Calculated properties

| crystal | case | functional | remark | base-10 logarithm of the limiting high-pressure rate constant k_∞ in cm³ molecule⁻¹ s⁻¹ at 100 °C | base-10 logarithm of the limiting high-pressure rate constant k_∞ in cm³ molecule⁻¹ s⁻¹ at 200 °C | base-10 logarithm of the limiting high-pressure rate constant k_∞ in cm³ molecule⁻¹ s⁻¹ at 300 °C | base-10 logarithm of the limiting high-pressure rate constant k_∞ in cm³ molecule⁻¹ s⁻¹ at 400 °C |
|---|---|---|---|---|---|---|---|
| the gas-phase silylation YCl3 + Si2Cl6 → Y(SiCl3)Cl2 + SiCl4 | - | transition-state theory with Eckart tunneling on PW6B95-D3(BJ)//ωB97X-D3(BJ) | not checked against measurements | -21.8 | -20.4 | -19.5 | -18.8 |
| bimolecular oxidative-addition reaction between Co(CO)₃(g) and CH₄(g) producing CoH(CH₃)(CO)₃(g) | - | transition-state theory with Eckart tunneling on PW6B95-D3(BJ)//ωB97X-D3(BJ) | the same calculation in ωB97M-V missed its lab check on rates; may be far slower at low pressure | -26.4 | -23.4 | -21.4 | -19.9 |
| gas-phase ligand exchange Ir(acac)(cod) + SiH(CH3)3 → IrH(cod) + Si(CH3)3(OC(CH3)(CHC(CH3)(O))) | acac: acetylacetonate, cod: 1,5-cyclooctadiene | transition-state theory with Eckart tunneling on r2SCAN-D4//ωB97X-D3(BJ) | not checked against measurements; one step's saddle wasn't found in DFT | -30.2 | -27.2 | -25.3 | -23.8 |
| bimolecular oxidative-addition reaction between Ru(CH₂CHCH₂)₂(g) and NH₃(g) producing RuH(CH₂CHCH₂)₂(NH₂)(g) | - | transition-state theory with Eckart tunneling on r2SCAN-D4//ωB97X-D3(BJ) | the same calculation in ωB97M-V missed its lab check on rates; may be far slower at low pressure | -13.6 | -13.7 | -13.7 | -13.6 |
| SiH₂ClOCH₃ + CH₃OH → SiH₂(OCH₃)₂ + HCl (gas-phase protonolysis) | - | transition-state theory with Eckart tunneling on CCSD(T)//ωB97X-D3(BJ) | the same calculation in ωB97M-V missed its lab check on rates; part of the path wasn't followed, so the barrier may be higher | -22.3 | -20.8 | -19.7 | -19.0 |
| the gas-phase ligand exchange Rh(Me-amd)(CO)2 + GeH4 → RhH(CO)2 + GeH3N(C(CH3)(NCH3))(CH3) | Me-amd: N,N'-dimethylacetamidinate | transition-state theory with Eckart tunneling on r2SCAN-D4//ωB97X-D3(BJ) | not checked against measurements | -27.1 | -22.7 | -20.0 | -18.6 |
| the gas-phase protolysis Si(OCH3)4 + CH3CH2OH → Si(OCH2CH3)(OCH3)3 + CH3OH | - | transition-state theory with Eckart tunneling on PW6B95-D3(BJ)//ωB97X-D3(BJ) | the same calculation in ωB97M-V missed its lab check on rates | -27.8 | -25.2 | -23.5 | -22.2 |
| the gas-phase oxidative addition Rh(Me-amd)(CO)2 + HF → RhH(Me-amd)F(CO)2 | Me-amd: N,N'-dimethylacetamidinate | transition-state theory with Eckart tunneling on ωB97M-V//ωB97X-D3(BJ) | this method missed its lab check on rates; may be far slower at low pressure | -36.0 | -31.2 | -28.0 | -25.7 |
| the gas-phase protolysis Sc(Me-amd)Cp2 + N2H4 → Sc(NH2NH)Cp2 + HMe-amd | HMe-amd: N,N'-dimethylacetamidine, Me-amd: N,N'-dimethylacetamidinate | transition-state theory with Eckart tunneling on PW6B95-D3(BJ)//ωB97X-D3(BJ) | the same calculation in ωB97M-V missed its lab check on rates; overstated, as the saddle lies below the reactants | -18.0 | -16.2 | -15.8 | -15.7 |
| bimolecular gas-phase abstraction step H + Ti(CH₃)Cl₃ → Ti(CH₂)Cl₃ + H₂ | - | transition-state theory with Eckart tunneling on CCSD(T)//ωB97X-D3(BJ) | not checked against measurements; its basis overbinds saddles with such heavy atoms, so the barrier is probably too low | -14.5 | -13.8 | -13.2 | -12.8 |
| gas-phase ligand exchange between SiHI₂CH₂CH₃ and Zn(C₂H₅)₂ to form SiI₂(CH₂CH₃)₂ and ZnH(C₂H₅) | - | transition-state theory with Eckart tunneling on ωB97M-V//ωB97X-D3(BJ) | not checked against measurements | -31.7 | -28.5 | -26.4 | -24.9 |
| gas-phase ligand exchange between TiH₂F₂ and SiH₄ to form TiH₃F and SiH₃F | - | transition-state theory with Eckart tunneling on PBE0-D3(BJ)//ωB97X-D3(BJ) | not checked against measurements | -25.2 | -22.1 | -20.3 | -19.1 |
| gas-phase ligand exchange between TaH₃Cl₂ and SiH₄ to form TaH₄Cl and SiH₃Cl | - | transition-state theory with Eckart tunneling on CCSD(T)//ωB97X-D3(BJ) | not checked against measurements; its basis overbinds saddles with such heavy atoms, so the barrier is probably too low | -26.9 | -23.6 | -21.9 | -20.7 |
| TiI₄ + PH₃ → Ti(PH₂)I₃ + HI (gas-phase protonolysis) | - | transition-state theory with Eckart tunneling on r2SCAN-D4//ωB97X-D3(BJ) | the same calculation in ωB97M-V missed its lab check on rates | -32.4 | -28.2 | -25.4 | -23.4 |
| insertion MoO₂Cl₂(g) + GeH₂(g) → MoO₂(GeH₂Cl)Cl(g) | - | transition-state theory with Eckart tunneling on CCSD(T)//ωB97X-D3(BJ) | the same calculation in ωB97M-V missed its lab check on rates; in ωB97M-V at 300 °C it's limited by collisions, so only an upper bound; overstated, as the saddle lies below the reactants; may be far slower at low pressure; its basis overbinds saddles with such heavy atoms, so the barrier is probably too low | -9.5 | -9.5 | -9.4 | -9.4 |
| the gas-phase protolysis RhCl3 + (CH3)2NNH2 → Rh(CH3N(CH3)NH)Cl2 + HCl | - | transition-state theory with Eckart tunneling on CCSD(T)//ωB97X-D3(BJ) | the same calculation in ωB97M-V missed its lab check on rates; in ωB97M-V at 300 °C it's limited by collisions, so only an upper bound; a ground state's spin is unsure; overstated, as the saddle lies below the reactants; its basis overbinds saddles with such heavy atoms, so the barrier is probably too low | -9.5 | -9.4 | -9.4 | -9.4 |